Computed values

Al2O3 on (0001) Al0.25Ga0.75N, N atom (bonded to 1 H at 1.02 Å and 3 Ga at 1.96 to 1.98 Å; 1.0 Å into the Al0.25Ga0.75N from the interface at the N face (000-1) of Al0.25Ga0.75N) in a stack; PBEsol ΔSCF on HSE06 geometries (remark: atoms' shifts narrowly missed their lab check; one small model of the interface; the glass has partly ordered); core-level N 1s binding-energy shift (relative to the mean line inside the Al0.25Ga0.75N) 0.94 eV; initial-state part of the N 1s shift (relative to the mean line inside the Al0.25Ga0.75N) 0.54 eV; final-state (screening) part of the N 1s shift (relative to the mean line inside the Al0.25Ga0.75N) 0.40 eV